Computed values

| compound | symmetry | method | effective mass of electrons [m0] |
|---|---|---|---|
| Ca₅Bi₂OSe | P4/mmm, #123 | r2SCAN meta-GGA | 0.25 |